Calculated properties

We ran PBEsol ΔSCF on r2SCAN+rVV10 geometries on an N atom (in H2HfI2N; bonded to 2 H and Hf; accepting an H bond from O) of the adsorbed product of the step O-HfI3* + NH3 → O-HfI2(NH2)* + HI (earlier: HfI4 binds at O-H and loses I as HI) on α-cristobalite SiO$_{2}$(101) slab with single (Q3) silanols at a coverage of 4.9 nm⁻² (coverage 0.61 per nm²) (remark: its lab check passed, but had no case like this; the product may have lower forms) and found that its binding energy E$_{b}$ of the nitrogen 1s level with respect to the vacuum level of the surface without adsorbates (calibrated to one measured line) is 403.88 eV.
When an N atom (bonded to 2 C, and to Si of the surface) of intact adsorbed pyridine on bare β-Si3N4(0001) (coverage 0.67 per nm²) is calculated with PBEsol ΔSCF on r2SCAN+rVV10 geometries (remark: its lab check passed, but had no case like this; the surface is metastable, as it has a lower form), the binding energy E$_{b}$ of the nitrogen 1s level with respect to the vacuum level of the surface without adsorbates (calibrated to one measured line) is 403.85 eV and the N 1s relative binding energy (substrate line set to zero) is 1.04 eV.
When an N atom (bonded to 2 H and C, and to Hf of the surface; donating an H bond to O) of intact adsorbed BuNH2 on hydroxylated monoclinic HfO$_{2}$($\bar{1}$11) surface (2.3 terminal OH/nm², 2.3 bridging OH/nm²) (coverage 0.76 per nm²) is calculated with HSE06 ΔSCF on r2SCAN+rVV10 geometries (remark: its lab check passed, but had no case like this), the binding energy E$_{b}$ of the nitrogen 1s level with respect to the vacuum level of the surface without adsorbates (calibrated to one measured line) is 404.61 eV.
When an N atom (bonded to 2 C and Si, and to Al of the surface) of intact adsorbed SiH3(NiPr2) on a-Al$_{2}$O$_{3}$ (7.2 F/nm²) (coverage 0.90 per nm²) is calculated with r2SCAN ΔSCF on r2SCAN+rVV10 geometries (remark: its lab check passed, but had no case like this; one small patch, and a learned potential made the glass; the surface is metastable, as it has a lower form; a bond of the surface opens), the binding energy E$_{b}$ of the nitrogen 1s level with respect to the vacuum level of the surface without adsorbates (calibrated to one measured line) is 405.95 eV.
When an N atom (in C4H12N, which has no bond to the surface; bonded to 3 H and C; donating 2 H bonds to O) of reacted BuNH2 (turned into C4H12N (with H from the slab, with no bond to the surface)) on (111)-oriented TiN with O on every N site of the next growth layer and H attached to one of every three such O atoms (coverage 1.08 per nm²) is calculated with PBEsol ΔSCF on r2SCAN+rVV10 geometries (remark: its lab check passed, but had no case like this; an idealized termination; other products may be lower; the hole is probably overscreened in this small cell; a charge-transfer final state, so the main line may lie higher), the N 1s binding energy (referenced to the Fermi level, calibrated to one measured line) is 402.17 eV and the N 1s relative binding energy (substrate line set to zero) is 4.73 eV.
When an N atom (bonded to 2 C and Si; one of 2 alike) of intact adsorbed SiMe2(NMe2)2 on Ir(111) slab with a p(2×2) array of O adatoms in threefold fcc positions (¼ monolayer) (coverage 0.98 per nm²) is calculated with r2SCAN ΔSCF on r2SCAN+rVV10 geometries (remark: its lab check passed, but had no case like this), the N 1s binding energy (referenced to the Fermi level, calibrated to one measured line) is 398.22 eV.
We ran r2SCAN ΔSCF on r2SCAN+rVV10 geometries on an N atom (bonded to 2 C and Nb; one of 3 alike) of gaseous (tert-butylimido)tris(diethylamido)niobium (Nb(NtBu)(NEt2)3) (isolated molecule) (remark: its lab check passed, but lacked some of these elements) and found that its vacuum-referenced N 1s core-level binding energy calibrated against one experimental peak is 402.59 eV, its N 1s core-level shift with respect to N bound to 3 H atoms in gaseous NH$_{3}$ is -2.93 eV, its N 1s initial-state shift vs. N bound to 3 H in NH$_{3}$(g) is -0.28 eV and its N 1s BE shift due to final-state effects, referenced to N with 3 bonded H neighbors in NH$_{3}$ vapor is -2.65 eV.
We ran HSE06 ΔSCF on r2SCAN+rVV10 geometries on an N atom (bonded to 2 C, and to Ge of the surface) of intact adsorbed pyridine on p(2×2) asymmetric-dimer reconstruction of clean Ge(100) (coverage 0.78 per nm²) (remark: less sure, as electrons probably drifted into a level that the hole pulls down) and found that its binding energy E$_{b}$ of the nitrogen 1s level with respect to the vacuum level of the surface without adsorbates (calibrated to one measured line) is 405.14 eV.